DFT results

## gas-phase reaction AsH → As + H
PBE0-D3(BJ) results
As-H distance to the leaving ligand in the reactant: 1.528 Å
total Wiberg-Mayer bond order to the leaving ligand: 1.00
relaxed force constant of the bond that breaks: 274 N/m
Bader charge on the leaving ligand in the reactant: -0.28 e
electronic dissociation energy to unrelaxed fragments: 278 kJ/mol

## gas-phase reaction AsHCl2 → AsCl2 + H
PBE0-D3(BJ) results
As-H distance to the leaving ligand in the reactant: 1.527 Å
total Wiberg-Mayer bond order to the leaving ligand: 0.95
relaxed force constant of the bond that breaks: 271 N/m
Bader charge on the leaving ligand in the reactant: -0.25 e
electronic dissociation energy to unrelaxed fragments: 280 kJ/mol